First-principles data

1. Sc2HfPd [P4/mmm, #123]: vdW-DF-cx elastic tensor component C13 76.66 GPa, elastic tensor component C33 123.0 GPa, elastic tensor component C44 62.65 GPa, VRH Poisson's ratio 0.292, isotropic aggregate VP 4.548 km/s, polycrystalline transverse sound velocity 2.467 km/s
2. CsIn4I5 [R-3m]: DFT-r2SCAN elastic tensor component C13 12.87 GPa, elastic tensor component C33 17.39 GPa, elastic tensor component C44 11.08 GPa, VRH Poisson's ratio 0.331, isotropic aggregate VP 2.192 km/s, polycrystalline transverse sound velocity 1.101 km/s
3. Fe5Mn3 [I4/mmm]: DFT-PBEsol elastic tensor component C13 215.1 GPa, elastic tensor component C33 316.7 GPa, elastic tensor component C44 170.7 GPa, maximum spin magnetic moment on a single atom 2.123 μ_B, VRH Poisson's ratio 0.314, isotropic aggregate VP 6.715 km/s
4. CdMg5S5Se [P3m1]: DFT-PBEsol elastic tensor component C13 42.58 GPa, elastic tensor component C33 79.37 GPa, elastic tensor component C44 15.81 GPa, VRH Poisson's ratio 0.365, isotropic aggregate VP 5.329 km/s, polycrystalline transverse sound velocity 2.460 km/s
5. Mn6CN2 [P-31m, #162], pressure: 10 GPa: DFT-PBEsol elastic tensor component C13 222.2 GPa, elastic tensor component C33 457.4 GPa, elastic tensor component C44 148.4 GPa, maximum spin magnetic moment on a single atom 1.550 μ_B, VRH Poisson's ratio 0.316, isotropic aggregate VP 7.559 km/s
6. Ca4SbAsBr2 [I-4m2, #119]: DFT-r2SCAN elastic tensor component C13 16.49 GPa, elastic tensor component C33 30.37 GPa, elastic tensor component C44 17.81 GPa, VRH Poisson's ratio 0.234, isotropic aggregate VP 4.002 km/s, polycrystalline transverse sound velocity 2.357 km/s
7. AuAlSiSe4 [I-4, #82]: HISS elastic tensor component C13 35.10 GPa, elastic tensor component C33 69.51 GPa, elastic tensor component C44 32.39 GPa, VRH Poisson's ratio 0.257, isotropic aggregate VP 3.715 km/s, polycrystalline transverse sound velocity 2.124 km/s
8. MnPtNi2 [P4/mmm, #123]: DFT-PBEsol elastic tensor component C13 165.6 GPa, elastic tensor component C33 300.2 GPa, elastic tensor component C44 142.5 GPa, maximum spin magnetic moment on a single atom 3.302 μ_B, spin-orbit-induced magnetic anisotropy energy (positive for an easy axis) 0.649 meV atom⁻¹, uniaxial magnetocrystalline anisotropy constant Ku (positive for easy axis) 8.585 MJ/m³
9. Hg2Zn5S7 [I-4m2, #119]: DFT-PBEsol elastic tensor component C13 62.58 GPa, elastic tensor component C33 98.67 GPa, elastic tensor component C44 36.67 GPa, VRH Poisson's ratio 0.334, isotropic aggregate VP 4.487 km/s, polycrystalline transverse sound velocity 2.239 km/s
10. BiSF [P6_3mc, #186], using the BiSeF cell parameters: rev-vdW-DF2 elastic tensor component C13 16.60 GPa, elastic tensor component C33 6.53 GPa, elastic tensor component C44 7.93 GPa, VRH Poisson's ratio 0.261, isotropic aggregate VP 2.237 km/s, polycrystalline transverse sound velocity 1.272 km/s
11. InAl4P4As [I-4, #82]: DFT-PBEsol elastic tensor component C13 61.25 GPa, elastic tensor component C33 117.2 GPa, elastic tensor component C44 54.45 GPa, VRH Poisson's ratio 0.278, empirical-model Hv 6.276 GPa, isotropic aggregate VP 6.489 km/s
12. RbIrS2 [P-3m1]: HISS elastic tensor component C13 39.34 GPa, elastic tensor component C33 129.3 GPa, elastic tensor component C44 34.39 GPa, VRH Poisson's ratio 0.263, isotropic aggregate VP 4.641 km/s, polycrystalline transverse sound velocity 2.634 km/s